Simulation summary

Q: What does HSE06 hybrid DFT give for Hg2 Mg1 S5 Se1 Zn3 (Cm)?
A: The min. optical phonon freq. at Γ (imag. as negative) is 23.90 1/cm.

Q: What does TM give for NaCl-type ZnSe?
A: The DOS within ~0.2 eV of E_F is 0.302 states/eV per atom and the mean Fermi velocity ⟨v_F⟩ is 4.444 10⁵ m/s.

Task: estimate the DFT (PBEsol) result for B2 Nb4 S1 Sn1 (P-6m2).
Answer: min. optical phonon freq. at Γ (imag. as negative) 91.78 1/cm

Task: estimate the MS2 result for Ir2 La1 Zr2 (I4/mmm).
Answer: DOS within ~0.2 eV of E_F 0.733 states/eV per atom

Task: estimate the mBEEF result for In3 Mg1 (Pm-3m).
Answer: DOS within ~0.2 eV of E_F 0.366 states/eV per atom

Task: estimate the SCAN result for B6 O1 (R-3m) (at a pressure of 4 GPa).
Answer: calculated minimum direct band gap 2.173 eV

Q: What does AK13 give for C1 Cd1 N2 (R-3m)?
A: The ⟨ε_∞⟩ is 3.887, the n_∞ (orientational average) is 1.972 and the birefringence n_∥ − n_⊥ relative to the optic axis is 0.673.

Task: estimate the rVV10 result for Pb4 Sn1 Te5 (Immm) (remark: doubtful: it includes the strain energy of another functional's geometry).
Answer: formation enthalpy -0.39 eV/atom

Q: What does r2SCAN meta-GGA give for Ge4 N8 Pb1 Si1 (R3m) (remark: doubtful)?
A: The hole eff. mass (directional harmonic avg.) is 0.750 m0.

Task: estimate the r2SCAN meta-GGA result for BaSiF6 (Fm-3m) (+4.5% biaxial strain in the (001) plane).
Answer: direction-averaged in-plane stress σ_ip (positive for tension) 3.909 GPa

Task: estimate the PBEsol+DMFT result for B1 O1 Ti4 (P2/m).
Answer: highest long-lived on-site d-electron moment in the paramagnetic (PM) phase 0.135 μB, maximum instantaneous local moment of a d shell 1.583 μB and quasiparticle mass enhancement factor m*/m_b 1.203

Task: estimate the r2SCAN+D3(BJ) result for Mg2 Ti3 (R-3m) (-1.6% (0001) biaxial strain).
Answer: DOS within ~0.2 eV of E_F 0.976 states/eV per atom, spin polarization ratio near the Fermi energy -3.98 %, maximum site-projected spin moment 1.008 μB, E_strain 4.834 meV atom⁻¹ and direction-averaged in-plane stress σ_ip (positive for tension) -2.700 GPa